First-principles data

crystal; system; method; remark; V(r = 0.7 Å) [eV]; V(r = 0.8 Å) [eV]; V(r = 0.9 Å) [eV]; V(r = 1 Å) [eV]; V(r = 1.1 Å) [eV]; V(r = 1.2 Å) [eV]
N + Ne system (two neutral atoms in free space); lowest state found, referenced to the free atoms; scalar-relativistic r2SCAN; not checked against measurements; 61.30; 36.12; 22.37; 14.67; 10.21; 7.529